First-principles data

VCu₂Zn intermetallic (P4/mmm, #123) / DFT (r2SCAN) / largest atomic moment: 0.94 μB / magnetisation: 0.00 T / size of the spin polarisation at Fermi level: 0.00 % / lead of parallel spins over the best other order: -13 meV per magnetic atom